Computed values

compound; system; method; remark; result
DyFeO3 orthoferrite; (121) surface, O termination above 2 O, O and O, from the bulk band edges; r2SCAN+U; 4f levels left out; VBM depth below vacuum 6.56 eV
cuprite Cu2O; Zn substituting for Cu (Zn_Cu); HSE; -; "charge-state transition level (0/+) referenced to the VBM 1.35 eV; charge-state transition level (0/+) under the CBM 0.68 eV; charge-state transition level (-/0) referenced to the VBM 1.95 eV; charge-state transition level (-/0) under the CBM 0.08 eV"